Simulation summary

We ran HSE06 on AcPdBi (F-43m, no. 216) and found that its theoretical minimum direct energy gap is 0.17 eV.

When Ca4LaMg4In (P4/mmm) is calculated with PBE, the formation energy is -0.17 eV atom⁻¹.

When Y2Ti2O5Se2 (I4/mmm, no. 139) is calculated with r2SCAN, the formation energy is -3.12 eV atom⁻¹.

We ran PBE on Co2IO6 (P312) (compare: mixture) and found that its equilibrium volume V0 (GGA-PBE) is 10.67 Å^3/atom, its formation energy (DFT-PBE) is -0.543 eV atom⁻¹ and its maximum atomic magnetic moment (PBE) is 2.44 Bohr magnetons.

When chalcopyrite MgSiN2 (I-42d, no. 122) is calculated with DD-r2SCANH, the lowest direct band-to-band transition energy minus band gap in DD-r2SCANH is 0.22 eV.

When Li3MnIrO5 (C2/m, no. 12) (transition: Néel) is calculated with r2SCAN fit to orders, the Curie-Weiss temperature from energy mapping is -17 K.

We ran r2SCAN on CsTi2Po2O (P4/mmm, no. 123) and found that its volume is 27.2 Å^3/atom.

We ran PBE on CuNbS2 (P63/mmc, no. 194) (treated as non-magnetic) and found that its volume is 18.1 Å^3/atom.

We ran r2SCAN on ZrAs2O6 (R-3, no. 148) and found that its ρ is 3.73 g/cc and its cohesive energy is 5.18 eV atom⁻¹.

When NaNbN2 (R-3m, no. 166) is calculated with r2SCAN, the ρ is 5.02 g/cc and the cohesive energy is 5.26 eV atom⁻¹.

When Cs2Si2S5 (I-42m, no. 121) is calculated with r2SCAN+rVV10, the theoretical VBM–CBM gap is 3.81 eV.

When Zr2Ga7Ge (Imm2, no. 44) (treated as non-magnetic) is calculated with PBE, the ρ is 6.83 g/cc, the cohesive energy is 3.80 eV atom⁻¹ and the D(EF) is 0.35 per eV per atom.

When CeNiSi2 (Cmcm, no. 63) is calculated with r2SCAN, the ρ is 6.25 g/cc, the decomposition energy ΔEd (compound minus competing phases) is -40 meV per atom, the cohesive energy is 5.34 eV atom⁻¹ and the D(EF) is 0.94 per eV per atom. Experiment gives CeNiSi2 (Cmcm) a density of 6.12 g/cm³ (CeNiSi2 type, X-ray density, X-ray diffraction).

We ran r2SCAN on Ti3In (I4/mmm) and found that its volume is 18.2 Å^3/atom.

When CaRh2As2 (I4/mmm, no. 139) (treated as non-magnetic) is calculated with r2SCAN, the bulk modulus is 105 GPa.

We ran HSE06 on BiTe2Br4 (P-1, no. 2) and found that its theoretical VBM–CBM gap is 1.49 eV.